| Formula | Space group | Functional | Debye mean of the sound speeds [km/s] | Highest sound speed in any direction [km/s] | Lowest sound speed in any direction [km/s] | Acoustic impedance of a polycrystal [MRayl] | Least lattice thermal conductivity at 300 K by Cahill's model [W/(m K)] |
|---|---|---|---|---|---|---|---|
| Cu(C4H4N2)(NO3)2·2H2O | C2/c, no. 15 | r2SCAN+rVV10 | 2.74 | 5.54 | 1.83 | 10.3 | 1.10 |
| Ga1 La3 O6 | Cmc2_1, no. 36 | r2SCAN | 3.10 | 6.13 | 2.37 | 33.8 | 0.87 |